Task: estimate the PBE result for Ta3NbO10 (Pm) (remark: doubtful).
Answer: harmonic mean of the directional hole effective masses 2.130 m0